{"compound": "Ba-La compound Ba3La", "space_group": "#221", "method": "DFT (r2SCAN)", "remark": "doubtful", "density of states within about 0.2 eV of the Fermi level [states/eV per atom]": 1.917}
{"compound": "CoMoN2 (cobalt molybdenum nitride)", "space_group": "#194", "method": "optB88-vdW+SOC", "density of states within about 0.2 eV of the Fermi level [states/eV per atom]": 0.723, "largest spin moment on one atom [μB]": 2.306, "largest orbital moment on one atom, in size [μB]": 0.128}